{"compound": "orthorhombic CaPbZr₂O₆", "space_group": "Pmm2, orthorhombic", "method": "TPSS", "calculated band gap [eV]": 3.42}
{"compound": "tetragonal MnFeCo₃Ni₃", "space_group": "P4mm, tetragonal", "method": "GGA-PBEsol", "DOS near EF (about ±0.2 eV) [states/eV per atom]": 1.083, "spin polarization P close to the Fermi level [%]": -21.75, "maximum site-projected spin moment [μB]": 2.923}